Simulation summary

Q: What does HSE06 hybrid DFT give for a La₃BiS₂(11-20) slab in P-3m1, #164 (slab thickness = 8.6 Å) (remark: doubtful: it includes the strain energy of another functional's geometry)?
A: The surface energy γ is 0.90 J m⁻².

Task: estimate the mTASK result for LaRhNiSi₂ in I-4m2, #119.
Answer: D(E) averaged from about 0.2 eV below to about 0.2 eV above EF 0.778 states/eV per atom

Task: estimate the r2SCAN meta-GGA result for a substitutional cadmium impurity at the indium site in LaPd₃In₂ in P6₃/mmc, #194 (with 6.25% cadmium).
Answer: unit-cell parameter a 4.640 Å, c-axis lattice parameter 13.24 Å, mean dopant–neighbour distance over the 7 closest atoms 2.825 Å and relative change in volume per atom -0.094 %

Q: What does OFR2 give for a neutral tantalum vacancy defect (site 2 of 3) in Ta₃WC₃ in R3m, #160 (28-atom host supercell)?
A: The D(E) averaged from about 0.4 eV below to about 0.4 eV above EF is 0.374 states/eV per atom.

Task: estimate the DFT (PBEsol) result for a HfWO₄(110) slab in I4₁md, #109 (slab thickness = 9.6 Å).
Answer: surface energy γ 1.33 J m⁻²

Task: estimate the HISS result for Nb₁₆CuRh₁₅ in I4/mmm, #139.
Answer: D(E) averaged from about 0.4 eV below to about 0.4 eV above EF 0.670 states/eV per atom

Task: estimate the r2SCAN+D3(BJ)+SOC result for an AgCu₂Al(110) slab in P4mm, #99 (slab thickness = 8.7 Å).
Answer: D(E) averaged from about 0.2 eV below to about 0.2 eV above EF 0.351 states/eV per atom

Task: estimate the r2SCAN meta-GGA result for the (11-20) surface of hexagonal CsVCl3 in P63/mmc (14.4 Å film) (remark: not the ground state).
Answer: surface energy γ 0.20 J m⁻²

Task: estimate the r2SCAN meta-GGA result for Cs5CuAs2 in R-3m.
Answer: unit-cell parameter a 6.235 Å, c-axis lattice parameter 27.87 Å, mass density 4.660 g/cm³, average nearest-neighbor distance ⟨dNN⟩ 3.199 Å and minimum interatomic distance 2.322 Å

Q: What does PBEsol+DMFT give for the (110) surface of Ti2Ag3 in P4/nmm (4.7 Å film)?
A: The long-time d-shell moment in the paramagnet (maximum over sites) is 1.055 μB, the max. instantaneous d moment is 1.922 μB and the m*/m_band is 1.950.

Q: What does DFT (PBEsol) give for Zr substituting for V in tetragonal scheelite BiVO4 in I41/a (1 in 4)?
A: The ΔE_sub is -0.48 eV.

Q: What does SevenNet-l3i5 (machine-learned potential) give for Ti₄Fe₅Al in P4/mmm, #123?
A: The c44 is 57.58 GPa, the isotropic Poisson ratio (VRH) is 0.344, the longitudinal sound velocity vl (polycrystalline) is 6.903 km/s, the polycrystalline transverse sound velocity is 3.365 km/s and the Debye temperature from elastic constants is 483.1 K.

Task: estimate the r2SCAN meta-GGA result for MoPd₃ in R-3m, #166.
Answer: D(E) averaged from about 0.2 eV below to about 0.2 eV above EF 0.982 states/eV per atom and avg. Fermi velocity vF 4.079 10⁵ m/s

Q: What does r2SCAN meta-GGA give for a neutral vanadium-on-niobium antisite in Nb₂V₅Mo₅ in C2/m, #12 (36-atom host supercell, chemical potentials taken from the elemental phases)?
A: The defect formation enthalpy ΔHf is -0.09 eV.

Task: estimate the TM result for La₂PdPtGe₂N₂ in P-4m2, #115 (remark: doubtful: it includes the strain energy of another functional's geometry).
Answer: enthalpy of mixing ΔH_mix from the P4/nmm end members LaPdGeN and LaPtGeN -3.642 meV atom⁻¹

Q: What does rVV10 give for a nanosheet of MoReS₄ in Pm, #6 (1 monolayer)?
A: The electron affinity (EA) is 4.54 eV.

Q: What does DFT-LDA give for Sb substituting for P (4-fold site) in Sr2Cu4GeP3 in P-4m2 (1 in 12) (remark: doubtful: it includes the strain energy of another functional's geometry)?
A: The ΔE_sub is 0.63 eV.

Q: What does r2SCAN meta-GGA give for Ba₂Y₄Se₃S₃ in C2/m, #12?
A: The volume is 25.7 Å³/atom.

Task: estimate the DFT (PBEsol) result for a substitutional niobium impurity at the tantalum site in TiTaMoAl in P4mm, #99 (1 of 8 replaced).
Answer: ΔE_sub -0.02 eV

Q: What does r2SCAN+D3(BJ) give for a nanosheet of Hf₂ZrTiSe₈ in P2, #3 (1 monolayer)?
A: The average nearest-neighbor distance ⟨dNN⟩ is 2.615 Å, the out-of-plane distance between the outermost atoms is 3.154 Å, the unit-cell parameter a is 6.434 Å and the cell length b is 7.437 Å.

Q: What does HSE06 hybrid DFT give for the (010) surface of Pb6Se5Te in C2/m (19.6 Å film)?
A: The electron affinity (EA) is 3.97 eV.

Task: estimate the SevenNet-0 (machine-learned potential) result for a neutral palladium-on-indium antisite in Mg₃Rh₂PdIn₃ in P-62m, #189 (27-atom host supercell, chemical potentials taken from the elemental phases).
Answer: defect formation enthalpy ΔHf -0.19 eV

Task: estimate the optB88-vdW result for a substitutional rhenium impurity at the platinum site (next to 3 Pt and 3 Te) in mitrofanovite Pt₃Te₄ in R-3m, #166 (1 of 12 replaced) (remark: doubtful: it includes the strain energy of another functional's geometry).
Answer: ΔE_sub 2.02 eV

Task: estimate the DFT (PBEsol) result for a tristrontium dibismuthide(11-20) slab in P-3m1, #164 (slab thickness = 8.4 Å).
Answer: electron affinity (EA) 3.23 eV

Task: estimate the HSE06 hybrid DFT result for a calcium peroxide(010) slab in Pna2₁, #33 (slab thickness = 5.4 Å).
Answer: calculated energy gap 2.87 eV

Q: What does DFT-LDA give for InGa₅Al₂N₄P₄ in P1, #1?
A: The D(E) averaged from about 0.4 eV below to about 0.4 eV above EF is 0.065 states/eV per atom.

Q: What does r2SCAN meta-GGA give for a Rb₂CdO₂(001) slab in Pbcn, #60 (slab thickness = 12.6 Å)?
A: The electron affinity (EA) is 1.39 eV.

Q: What does r2SCAN meta-GGA give for the (110) surface of Ru4AuAl5 in P4/mmm (8.6 Å film)?
A: The average nearest-neighbor distance ⟨dNN⟩ is 2.542 Å, the film thickness (nucleus to nucleus) is 6.845 Å and the minimum interatomic distance is 2.453 Å.

Q: What does PBEsol+DMFT give for Cr₂AgSe₄ in I4₁/amd, #141?
A: The long-time d-shell moment in the paramagnet (maximum over sites) is 3.115 μB and the max. instantaneous d moment is 3.359 μB.

Task: estimate the r2SCAN meta-GGA result for HfScAs in Pmm2, #25.
Answer: volume 19.3 Å³/atom

Q: What does HISS+SOC give for a CsClF₂(010) slab in C2/m, #12 (slab thickness = 12.1 Å)?
A: The electron affinity (EA) is 1.75 eV.

Task: estimate the B3PW91 result for Al₂S₂Se in I4₁md, #109.
Answer: calculated max. energy gap near EF 4.285 eV and calculated occupied-unoccupied gap 4.285 eV